* Br2FRb (P4/mmm, No. 123): DFT (PBE) effective mass of electrons 0.39 mₑ
* Co3Fe3Pt2 (Pmmm, No. 47): DFT (PBEsol) a-axis length 3.610 angstrom, cell parameter along the b axis 3.645 angstrom, lattice parameter c 7.342 angstrom, calculated density 12.62 g/cm^3, average nearest-neighbor distance 2.548 angstrom